Calculated properties

Zr2Fe3Si (P6_3/mmc, No. 194) | r²SCAN | root mean square atomic displacement (Zr, ∥ c, 298 K): 0.064 Å | rms displacement of Zr perpendicular to c at 298 K: 0.064 Å | root mean square atomic displacement (Fe, ∥ c, 298 K): 0.061 Å | rms displacement of Fe perpendicular to c at 298 K: 0.061 Å | root mean square atomic displacement (Si, ∥ c, 298 K): 0.065 Å | rms displacement of Si perpendicular to c at 298 K: 0.068 Å